When AgPbSF [P4/nmm] is calculated with r2SCAN shifted to the HSE06 gap, the theoretical optical absorption onset relative to E<sub>g</sub> is 0.44 eV, the optical absorption edge at 10 μm⁻¹ (direct transitions only) is 2.63 eV, the direct optical absorption coefficient α at λ = 589 nm is 0.00 per μm and the ideal solar cell efficiency η (thickness L = 0.5 μm, direct absorption) is 8.1 %.
When CaRh<sub>2</sub>P<sub>2</sub> [P3<sub>2</sub>21] is calculated with r2SCAN shifted to the HSE06 gap, the theoretical optical absorption onset relative to E<sub>g</sub> is 0.28 eV, the optical absorption edge at 10 μm⁻¹ (direct transitions only) is 0.86 eV, the direct optical absorption coefficient α at λ = 589 nm is 60 per μm and the ideal solar cell efficiency η (thickness L = 0.5 μm, direct absorption) is 9.7 %.
We ran r2SCAN+rVV10 shifted to the HSE06 gap on C<sub>26</sub>H<sub>20</sub>N<sub>2</sub>O<sub>2</sub>S<sub>4</sub> [P-1] and found that its theoretical optical absorption onset relative to E<sub>g</sub> is 0.14 eV, its optical absorption edge at 10 μm⁻¹ (direct transitions only) is 2.18 eV, its direct optical absorption coefficient α at λ = 589 nm is 1.4 per μm and its ideal solar cell efficiency η (thickness L = 0.5 μm, direct absorption) is 13.6 %.
When Y<sub>4</sub>MgV<sub>3</sub>O<sub>12</sub> [P-1] is calculated with r2SCAN+U shifted to the HSE06 gap, the theoretical optical absorption onset relative to E<sub>g</sub> is 0.09 eV, the optical absorption edge at 10 μm⁻¹ (direct transitions only) is 2.86 eV, the direct optical absorption coefficient α at λ = 589 nm is 3.5 per μm and the ideal solar cell efficiency η (thickness L = 0.5 μm, direct absorption) is 15.9 %.
When Rb3Ce2NpS6 [C2/m] is calculated with r2SCAN+rVV10 shifted to the HSE06 gap, the theoretical optical absorption onset relative to E<sub>g</sub> is 0.23 eV, the optical absorption edge at 10 μm⁻¹ (direct transitions only) is 2.94 eV, the direct optical absorption coefficient α at λ = 589 nm is 0.00 per μm and the ideal solar cell efficiency η (thickness L = 0.5 μm, direct absorption) is 14.8 %.
We ran r2SCAN+rVV10 shifted to the HSE06 gap on LaTeCl [Pnma] and found that its theoretical optical absorption onset relative to E<sub>g</sub> is 0.84 eV, its optical absorption edge at 10 μm⁻¹ (direct transitions only) is 2.80 eV, its direct optical absorption coefficient α at λ = 589 nm is 0.18 per μm and its ideal solar cell efficiency η (thickness L = 0.5 μm, direct absorption) is 10.9 %.
We ran r2SCAN+rVV10 shifted to the HSE06 gap on CuHgSCl [Pbam] and found that its theoretical optical absorption onset relative to E<sub>g</sub> is 0.36 eV, its optical absorption edge at 10 μm⁻¹ (direct transitions only) is 2.92 eV, its direct optical absorption coefficient α at λ = 589 nm is 0.64 per μm and its ideal solar cell efficiency η (thickness L = 0.5 μm, direct absorption) is 18.1 %.
When In<sub>2</sub>V<sub>2</sub>O<sub>7</sub> [Cm] is calculated with r2SCAN+U shifted to the HSE06 gap, the theoretical optical absorption onset relative to E<sub>g</sub> is 0.18 eV, the optical absorption edge at 10 μm⁻¹ (direct transitions only) is 2.58 eV, the direct optical absorption coefficient α at λ = 589 nm is 0.00 per μm and the ideal solar cell efficiency η (thickness L = 0.5 μm, direct absorption) is 11.7 %.